Calculated properties

DFT-PBEsol run on trigonal Cu2InSb2 (P-3m1) finished: wavenumber of the lowest-lying optical phonon at the Brillouin zone centre (negative if imaginary) = 71.37 1/cm, phonon-induced electrical resistivity parallel to the basal plane at room temperature = 13.02 μΩ-cm, phonon resistivity ρ_ph parallel to c at room temperature = 18.89 μΩ-cm, electron-phonon coupling constant λ = 0.485, average distance an electron travels between collisions at room temperature = 9.228 nm
PBEsol+SOC run on tetragonal Ba2VO4 (I4/mmm), under biaxial strain of +3% in the (100) plane finished: magnetic moment per atom = 0.11 μB/atom
hybrid DFT (HSE06) run on hexagonal Zr2In (P63/mmc) finished: theoretical E_g = 0.00 eV
DFT (r2SCAN) run on LiZrRuSb (F-43m) finished: average volume per atom = 16.5 Å³ per atom
hybrid DFT (HSE06) run on triclinic In5GaAs3PSb2 (P1), under biaxial strain of +1.2% in the (010) plane finished: theoretical E_g = 0.19 eV
DFT-PBEsol run on hexagonal Ti3C2Ge (P63/mmc), under biaxial strain of -0.8% in the (0001) plane finished: density of states N(E) averaged over approximately E_F ± 0.4 eV = 0.312 states/eV per atom, strain energy = 2.094 meV atom⁻¹, mean in-plane stress (negative in compression) = -3.440 GPa
optB86b-vdW run on Nb3Ru (Immm) finished: average volume per atom = 16.6 Å³ per atom
r²SCAN+D3(BJ) run on monoclinic HfZrTiS6 (Cm) finished: lattice parameter a = 13.17 angstrom, cell length b = 3.576 angstrom, lattice parameter c = 8.494 angstrom, density ρ = 4.388 g/cm³, mean NN distance = 2.480 angstrom, conventional-cell β = 105.2 degrees